Calculated properties

SrCdAsI (R3̄m, #166) was studied in rVV10, where its conduction-band effective mass equals 0.11 mₑ.

Within MVS, NbRhGe (F4̄3m, #216) is found to have a conduction-band effective mass of 0.22 mₑ.

Zn₆SeTe₅ (P4̄m2, #115) was studied in HSE, where its conduction-band effective mass equals 0.13 mₑ.

KAlS2 (C2) was studied in WC, where its conduction-band effective mass equals 0.37 mₑ.